First-principles data

At the r²SCANh level, hexagonal Nb₂Mg₄Se₉ (P6₃/m) shows a calculated Eg of 1.9 eV. At the GGA-PBEsol level, rhombohedral NbZrRuN₂ (R3m) (-3% uniaxial deformation along [0001], cell otherwise fixed) shows a density of states N(E) averaged over approximately EF ± 0.2 eV of 0.586 states/eV per atom, a ΔE vs. the undeformed cell of 15.62 meV/atom and a σ (uniaxial, tension positive) of -13.78 GPa.